Computed values

Within DD-r2SCAN, Mg on Si's site next to P on Si's site in alpha-quartz SiO2 (P3221) (net spin 0 μB at charge +1 and 1 μB at charge 0, in a metastable form at charge 0) (remark: it has rearranged away from the named sites; a lower electronic state was found; one vibration describes it poorly; such values missed their lab check) is found to have a Huang-Rhys parameter for charge state +1, from the relaxed geometry of charge state 0 of 64, an effective phonon energy at charge +1, +1/0 configuration coordinate of 54 meV, a Huang-Rhys parameter for charge state 0, from the relaxed geometry of charge state +1 of 250, an effective phonon energy at charge 0, +1/0 configuration coordinate of 24 meV and an emission FWHM at 0 K for electron capture in charge state +1 of 1.06 eV.